Simulation summary

We ran r2SCAN+rVV10 on a C atom (bonded to H, 2 C and Co; one of 5 alike) of intact adsorbed CoCp(CO)2 on bare a-InGaZnO₄ surface (surface coverage 0.86 nm⁻²) (remark: one small patch, and a learned potential made the glass; a bond of the surface opens) and found that its C–H bond length is 1.08 Å, its d_min(C–C) is 1.42 Å, its longest C–C bond length is 1.43 Å, its C–Co bond length is 2.07 Å and its height above the topmost non-hydrogen atom of the adsorbate-free surface is 1.7 Å.
When a parallel bilayer of PtS2 on H-MoTe2 in AbA BcA stacking (bottom-up stacking notation, uppercase anions, strained into a commensurate 1×1 cell) is calculated with optB86b-vdW (remark: not checked against measurements; sensitive to the choice of valence shells), the interlayer spacing d (between the facing atomic planes) is 3.014 Å.
We ran harmonic transition-state theory on RPBE//rev-vdW-DF2 on C₂H₂(ads) → 2 CH(ads) on Rh(111) with 11.9 preadsorbed O atoms per nm² (slab area 1.01 × 10⁻¹⁴ cm² per cell) (remark: the layer rearranges into a higher form than its reference, and a lower one may exist; any barrier to entering the layer is left out) and found that its common logarithm of the reaction probability per surface collision from the gas phase at 300 °C, layer blocking not included is -12.3.
We ran r2SCAN+rVV10 on one Ag atom on suspended single-layer 1H-WS₂ with one O substituting for S on the upper side (adsorption site on approach from below) and found that its net atomic charge of Ag from Bader analysis is 0.20 e, its Hirshfeld spin moment of Ag is 0.55 μ_B, its net magnetic moment (spin) is 1 μ_B and its closest Ag–S distance is 2.75 Å.
When single iron adatom on suspended monolayer GaSe without defects (at its final position after adsorption) is calculated with r2SCAN+rVV10, the net atomic charge of Fe from Bader analysis is 0.40 e, the Hirshfeld spin moment of Fe is 3.51 μ_B, the net magnetic moment (spin) is 4 μ_B and the closest Fe–Se distance is 2.61 Å.
When a copper-for-silicon substitution (Cu_Si) in zinc-blende SiGe (an ordered alloy, charge 0, spin 1/2, about Cs symmetry, nucleus: Cu with 4 Ge at 2.33 to 2.39 Å, part of the defect, 2.39 Å from the atom with the most spin) is calculated with HSE (remark: not the lowest state that a search found; not HSE06's ground state; probably depends on the cell's size; a mean over unlike nuclei or directions; sensitive to the k-mesh), the atomic spin population (Voronoi partitioning) is 0.160 electrons, the s contribution to the site's PAW-sphere spin magnetisation is -0.002 electrons, the p-orbital spin population in the atom's PAW sphere is 0.028 electrons and the d contribution to the site's PAW-sphere spin magnetisation is 0.051 electrons.
When the splitting of surface-bound Si₂H₆ into 2 surface-bound SiH₃ fragments on silicon-terminated Mo₅Si₃(110) is calculated with rev-vdW-DF2 (remark: this method missed its lab check; it probably has a faster way to split; a reactant or product has no intact minimum), the saddle-point energy with respect to the gaseous reactant is -1.05 eV.
When H₂S on the bare In₂O₃(111) surface, bixbyite structure (intact molecule, surface coverage 0.56 nm^-2) is calculated with r2SCAN+rVV10 (remark: at best metastable, as a reacted form is lower in r2SCAN+rVV10), the adsorbate charge state from Bader charge analysis (net charge, electron gain negative) is 0.09 e and the adsorption-induced vacuum level shift is -0.20 eV.
When the etch step Br2(g) → Br (on 1 O) + Br (on 1 Ti) (Br2 breaking its Br-Br bond) on bare r-TiO₂(110) (r = rutile) (periodic surface cell, 1.15 nm² in area) is calculated with transition-state theory on HSE06-D3(BJ)//r2SCAN+rVV10 (remark: not checked against measurements; sensitive to the slab's thickness), the log10(rate/s⁻¹) per free site, from the gas at 1 Torr and 250 °C is -1.1, the log10(rate/s⁻¹) per free site, from the gas at 1 Torr and 600 °C is 0.1, the log10 of the first-order rate constant in s⁻¹ for reaction of the adsorbed reactant at 25 °C is -5.5, the log10 of the first-order rate constant in s⁻¹ for reaction of the adsorbed reactant at 250 °C is 2.0 and the log10 of the first-order rate constant in s⁻¹ for reaction of the adsorbed reactant at 600 °C is 6.1.
We ran GGA-PBEsol on monoclinic P21/c HfO₂ with 12.5% cation-site Dy doping and 3.12% of O sites vacant for charge compensation (0 GPa, Hf₂₈Dy₄O₆₂ quasirandom supercell, single configuration) and found that its one third of the trace of the static dielectric tensor at fixed strain is 18.1, its smallest principal component of the clamped static dielectric tensor is 15.6, its intermediate principal clamped static permittivity ε^S is 18.5 and its greatest principal value of the static relative permittivity tensor at zero strain change is 20.2.
When the hydrogen–carbon complex (Hᵢ–C_Si) in α-quartz SiO₂ (charge -1, C1 symmetry, local vibrational mode: the 3rd highest of 6, a bend or wag of H across its bond to C) is calculated with r²SCAN, the fraction of the mode's kinetic energy localized on the defect's H atom is 0.88, the fraction of the mode's kinetic energy localized on the defect's C atom is 0.06, the fractional contribution to the kinetic energy of the mode from one oxygen atom located 1.40 Å from the defect carbon is 0.05 and the vibration angle of the defect's H atom with respect to the c-axis is 88 deg.
We ran r²SCAN on an O atom (bonded to 2 In, 1 Ga and 1 Zn; 2.86 Å from the defect) at an O vacancy holding two H (charge +2; as one H on metal and a hydroxyl; the missing O was bonded to 1 In, 1 Ga and 2 Zn; nearest metals Ga at 1.8 Å, Zn at 2.1 Å, In at 2.5 Å, Zn at 2.9 Å and Zn at 3.5 Å) in amorphous 4:2:3 indium-gallium-zinc oxide (remark: not checked against measurements; a learned potential made the glass; without the cell's charged background, about 0.2 eV higher per unit of positive charge; with the core hole its sign may differ) and found that its initial-state O 1s binding energy relative to the average for oxygen in the defect-free film is 0.34 eV and its initial-state O 1s core-level binding energy shift relative to the same atom in the defect-free structure is 0.15 eV.
We ran r2SCAN ΔSCF on r2SCAN+rVV10 geometries on a surface Co atom (bonded to 7 Si, and to Cl of the adsorbate; 0.5 Å below the adsorbate-free surface's top heavy atom) beside reacted SiMe2Cl2 (split into C2H6ClSi (on Co) and Cl (on Co and Si)) on CoSi₂(111) (bare, Si-Co-Si termination) (surface coverage 0.91 nm⁻²) (remark: its lab check passed, but had no case like this; other products may be lower) and found that its binding energy offset of the cobalt 2p3/2 photoemission peak from the substrate's own peak is -0.27 eV, its Co 2p3/2 initial-state shift vs. the substrate line is -0.08 eV and its relaxation contribution to the Co 2p3/2 chemical shift with respect to the substrate peak is -0.19 eV.
We ran rev-vdW-DF2 on CH₂CH(CH₂)O(ads) → CH₂CH(CH)O(ads) + H(ads) on the Mo(111) surface (remark: not checked against measurements) and found that its reaction energy relative to isolated adsorbed species, without coadsorbate interactions is -0.18 eV.
We ran harmonic transition-state theory on r2SCAN+rVV10//rev-vdW-DF2 on NCCN(a) → 2 CN(a) over Ir(211) (remark: the same calculation in rev-vdW-DF2 missed its lab check on barriers) and found that its log10(kf/s⁻¹) at 200 °C is 8.7, its log10(kf/s⁻¹) at 300 °C is 9.6, its log10(kf/s⁻¹) at 400 °C is 10.2 and its log₁₀(k_−1/s⁻¹), reverse step, per site with θ = 1 for each reacting adsorbate, T = 300 °C is -4.6.
When the Rh + Ag system (two neutral atoms in free space) (lowest state found, E(AB) − E(A) − E(B)) is calculated with scalar-relativistic CCSD(T) (remark: not checked against measurements; less sure, as one determinant describes the pair poorly), the interaction potential at an internuclear distance of 0.45 Å is 4102.8 eV.
We ran optB88-vdW//rev-vdW-DF2 on the dissociation of adsorbed Mo(NH)(CO) into adsorbed MoN(CO) and H on Mo/N-terminated β-Mo₂N(001) (remark: the same calculation in rev-vdW-DF2 missed its lab check) and found that its activation energy from the adsorbed reactant is 1.35 eV.
We ran r2SCAN+rVV10//rev-vdW-DF2 on the surface reaction WF₆* + SiI₃* ⟶ WF₅* + SiFI₃* on the Si-terminated tetragonal WSi₂(112) slab (remark: this method puts whole depositions too far uphill) and found that its reaction energy relative to isolated adsorbed species, without coadsorbate interactions is 0.36 eV.
When acetic acid adsorbed on bare monoclinic ZrO2(-111) (intact molecule, surface coverage 0.75 nm^-2) is calculated with r2SCAN+rVV10 (remark: at best metastable, as a reacted form is lower in r2SCAN+rVV10), the adsorption-induced deformation energy of the surface is 1.04 eV, the E_def(adsorbate) is 2.39 eV, the adsorbate-surface interaction energy E_int at the adsorbed geometry is -5.04 eV and the Ec^nl contribution to E_ads is -0.35 eV.
When N on Si's site in β-Si3N4 (P63/m) (net spin 1 μB at charge +2 and 0 μB at charge +1) is calculated with r²SCAN (remark: a lower electronic state was found; one vibration describes it poorly; one charge would lose its carrier to a band; from an extrapolated curve; such values missed their lab check), the electron–phonon coupling strength (Huang–Rhys factor) in charge state +2, from the geometry of charge state +1 is 38.
We ran r2SCAN+rVV10 on In-doped wurtzite Al₀.₇₅Sc₀.₂₅N with In on 16.7% of cation sites (0 GPa, Al₂₈Sc₁₂In₈N₄₈ quasirandom supercell, single configuration) and found that its longitudinal sound velocity v33^D is 8.22 km/s.
When the Si vacancy on Si/Zr-terminated C49 ZrSi2(001) (ideal cut) is calculated with GGA-PBEsol (remark: the same calculation in r2SCAN missed its lab check on pure metals' adatoms; this ideal face wouldn't be stable in equilibrium), the migration barrier along [100] is 0.96 eV, the activation energy for diffusion along [100] (formation + migration), stoichiometric crystal at 300 °C is 1.93 eV and the ETS − E(lowest metastable state) on the migration path along [100] is 0.63 eV.
When a free-standing (110) slab of tetragonal (P42/nmc) HfO₂ with 6 cation layers (2 adsorbed HCl per face per 26 Å² surface unit cell, indices based on a 3.6 × 3.6 × 5.2 Å unit cell) is calculated with HSE06 on r2SCAN+rVV10 geometries (remark: not checked against measurements; it may have no barrier to the lower form; sensitive to the arrangement of H; only metastable), the magnitude of the vacuum potential step across the slab is 0.00 eV.
We ran rev-vdW-DF2 on the band of the rock of NH2 bonded to Si (2 modes per cell) at the reacting site after the step N-H* + HfCl4 → N-HfCl3* + HCl on Si(100)-(2×1):H,NH₂ (one of each per dimer, NH₂ at the same end of every dimer in a row) (computational cell 1.2 nm² in area) (remark: the product may have lower forms) and found that its intensity-weighted centroid of the harmonic frequencies is 817 cm^-1.